When the product complex of the gas-phase ligand exchange Ta((CH3)3CN)(N(CH3)2)3 + Al(CH3)3 → Ta((CH3)3CN)(N(CH3)2)2(CH3) + Al(N(CH3)2)(CH3)2 (singlet spin state) is calculated with ωB97X-D3(BJ), the Al-N distance (bond that the reaction forms) is 1.94 Å and the Al-N Mayer bond order (bond that the reaction forms) is 0.61.

We ran B3LYP-D4/C-PCM on the third transition state for cleavage of the Al–N bond in the AlN cluster model AlCl2(H2O)-NHAl(OH)2(H2O) by HF2⁻ in aqueous solution (3 further explicit waters, etchant at 1 mol/L, a path on which the metal first binds the new group; at this point: Al-N breaks) and found that its Al-N distance (bond to the leaving group) is 3.235 Å and its magnitude of the imaginary frequency is 80 cm-1.

We ran ωB97X-D3(BJ) on an intermediate of the gas-phase ligand exchange Nb((CH3)3CN)(N(CH3)2)3 + Al(CH3)2Cl → Nb((CH3)3CN)(N(CH3)2)2Cl + Al(N(CH3)2)(CH3)2 (on the singlet surface, new bonds made with the old ones still present) and found that its Al-N distance (bond that the reaction forms) is 1.93 Å and its Al-N Mayer bond order (bond that the reaction forms) is 0.58.